Q: What does r2SCAN+rVV10 give for MgSnAsP [#24] (at 300 kelvin)?
A: The frequency at which the normalised accumulated lattice thermal conductivity for 100 nm crystallites reaches 50% is 54 cm-1 and the frequency at which the normalised accumulated lattice thermal conductivity for 100 nm crystallites reaches 90% is 147 cm-1.

Q: What does r²SCAN give for rubidium tetrafluoroaluminate (RbAlF4) [#59] (at 300 kelvin)?
A: The κph ∥ a is 3.9 W/(m·K), the κL along b is 4.0 W/(m·K) and the κph ∥ c is 1.1 W/(m·K).

Q: What does HSE06 with spin–orbit coupling give for n-type conduction in Ba2Ca(BO3)2 [#12]?
A: The thermopower at 300 K for a doping level of 1e+18 cm⁻³ is -464 uV/K, the thermopower at 300 K for a doping level of 1e+19 cm⁻³ is -270 uV/K, the thermopower at 300 K for a doping level of 1e+20 cm⁻³ is -104 uV/K and the thermopower at 300 K for a doping level of 1e+21 cm⁻³ is -26 uV/K.

Task: estimate the HSE06 with spin–orbit coupling result for n-type conduction in Ca6Ge2O [#225].
Answer: thermopower at 600 K for a doping level of 1e+18 cm⁻³ -466 uV/K, thermopower at 600 K for a doping level of 1e+19 cm⁻³ -273 uV/K, thermopower at 600 K for a doping level of 1e+20 cm⁻³ -109 uV/K and thermopower at 600 K for a doping level of 1e+21 cm⁻³ -70 uV/K

Q: What does r²SCAN give for PdGeF6 [#148] (at 300 kelvin)?
A: The third-order anharmonic force in classically sampled thermal configurations as a percent of the harmonic force is 18, the 100 × τ_4ph⁻¹/τ_total⁻¹ for heat-carrying modes is 15 and the percentage contribution of tunneling to thermal conductivity is 3.

Task: estimate the HSE06 with spin–orbit coupling result for n-type conduction in Ga4GeSb2Se [#121].
Answer: maximum power factor per unit relaxation time (PF/τ) for Seebeck magnitudes ≥ 100 μV/K at 600 K 12 ×10¹⁰ W/(m K² s) and maximum power factor per unit relaxation time (PF/τ) for Seebeck magnitudes ≥ 100 μV/K at 900 K 26 ×10¹⁰ W/(m K² s)

Q: What does r²SCAN give for the Te 3d XPS peak of ZnInAsTe [#160] (reference: NiTe2, in space group 164)?
A: The core-level binding energy referenced to the VBM is 572.39 eV, the core-level shift (CLS) is -0.23 eV, the initial-state term of the binding energy shift ΔEB is -1.12 eV and the final-state contribution to the core-level shift is 0.89 eV.

Task: estimate the HSE result for Ba2CaCo2O6 [#166].
Answer: high-frequency relative permittivity 3.79, n 1.95, birefringence 0.236, reflectivity below the band gap 0.103 and αe 21.1 Å³ per formula unit